Computed values

- ordered PtNiGa₁.₅Al₁.₅ [Pm, no. 6]: DFT (LDA) heat of formation -0.68 eV/atom
- Sr3Ca3Hg4 [Amm2]: rSCAN near-Fermi-level density of states (DOS, window half-width ≈ 0.4 eV) 0.792 states/eV per atom